Task: estimate the r2SCAN+rVV10 result for non-crystalline zirconium lanthanum magnesium hafnium oxynitride (Zr₀.₃₄La₀.₃₁Mg₀.₂₄Hf₀.₁₁O₁.₃₃₂N₀.₁₈₂) (remark: a learned potential made the glass).
Answer: mass density (ρ) 5.83 g cm⁻³

Task: estimate the r2SCAN+rVV10 result for non-crystalline Se₀.₉₃Ge₀.₀₇ (remark: a learned potential made the glass).
Answer: mass density (ρ) 4.181 g cm⁻³, Young modulus 11.911 GPa, average CN 2.140, bond length averaged over all bonds 2.364 Å and formation energy per atom 0.029 eV/atom

Q: What does a learned potential give for amorphous Si64Sc22La14 oxynitride with 27% N?
A: The mass density (ρ) is 3.491 g cm⁻³, the number of atoms per unit volume is 75.930 atoms/nm³ and the mean coordination of the cations is 4.803.

Q: What does r2SCAN+rVV10 give for amorphous Zr69Al18Ti13 oxide (remark: a learned potential made the glass)?
A: The mass density (ρ) is 5.035 g cm⁻³, the Young modulus is 142.496 GPa, the average cation coordination is 6.220, the bond length averaged over all bonds is 2.072 Å and the formation energy per atom is -3.541 eV/atom.

Q: What does r2SCAN+rVV10 give for amorphous Ge7Te54S39 (remark: a learned potential made the glass)?
A: The mass density (ρ) is 4.52 g cm⁻³.

Q: What does r2SCAN+rVV10 give for non-crystalline Zn₀.₅Ge₀.₂₆Sn₀.₂₄O₁.₅ (remark: a learned potential made the glass)?
A: The mass density (ρ) is 5.521 g cm⁻³, the Young modulus is 96.379 GPa, the average cation coordination is 4.708, the bond length averaged over all bonds is 1.963 Å and the formation energy per atom is -1.687 eV/atom.

Q: What does r2SCAN+rVV10 give for non-crystalline hafnium magnesium oxynitride (Hf₀.₇Mg₀.₃O₁.₀₁₆N₀.₄₅₆) (remark: a learned potential made the glass)?
A: The mass density (ρ) is 8.259 g cm⁻³, the Young modulus is 144.669 GPa, the average cation coordination is 5.477, the bond length averaged over all bonds is 2.101 Å and the formation energy per atom is -2.880 eV/atom.

Task: estimate the r2SCAN+rVV10 result for non-crystalline hafnium silicon oxynitride (Hf₀.₉₂Si₀.₀₈O₀.₈₃₉N₀.₇₇₄) (remark: a learned potential made the glass).
Answer: mass density (ρ) 9.719 g cm⁻³, Young modulus 173.241 GPa, average cation coordination 5.910, bond length averaged over all bonds 2.122 Å and formation energy per atom -2.674 eV/atom

Task: estimate the r2SCAN+rVV10 result for non-crystalline Sb₀.₅₁Se₀.₃₇Ge₀.₁₂ (remark: a learned potential made the glass).
Answer: mass density (ρ) 5.516 g cm⁻³, Young modulus 27.322 GPa, average CN 2.857, bond length averaged over all bonds 2.702 Å and formation energy per atom -0.049 eV/atom

Q: What does r2SCAN+rVV10 give for non-crystalline aluminum boron silicon oxynitride (Al₀.₅₇B₀.₂₉Si₀.₁₄O₀.₈₅₂N₀.₄₇₉) (remark: a learned potential made the glass)?
A: The mass density (ρ) is 2.729 g cm⁻³, the Young modulus is 138.468 GPa, the average cation coordination is 3.874, the bond length averaged over all bonds is 1.718 Å and the formation energy per atom is -2.271 eV/atom.

Q: What does r2SCAN+rVV10 give for non-crystalline aluminum hafnium oxynitride (Al₀.₅₅Hf₀.₄₅O₀.₈₂₇N₀.₅₉₉) (remark: a learned potential made the glass)?
A: The mass density (ρ) is 6.73 g cm⁻³.

Q: What does r2SCAN+rVV10 give for non-crystalline La₀.₅₆Hf₀.₄₄O₁.₇₂ (remark: a learned potential made the glass)?
A: The mass density (ρ) is 7.498 g cm⁻³, the Young modulus is 101.034 GPa, the average cation coordination is 6.528, the bond length averaged over all bonds is 2.333 Å and the formation energy per atom is -3.761 eV/atom.